Calculated properties

compound, case, method, calculated electronic band gap [eV], measured
chalcopyrite copper gallium diselenide(110) slab, 3.9-Å-thick slab, HSE06, 2.85, "bulk CuGaSe2 (chalcopyrite, I-42d): band gap 1.73 eV (low temperature)"